DFT results

EtCOOH adsorbed on bare Co(0001), coverage 1.19 per nm², intact | r2SCAN+rVV10 | shortest bond from adsorbate O to surface Co 2.07 Å | largest C-O bond length change upon adsorption -0.050 Å | largest O-H bond length change upon adsorption 0.034 Å | largest C-C bond length change upon adsorption -0.013 Å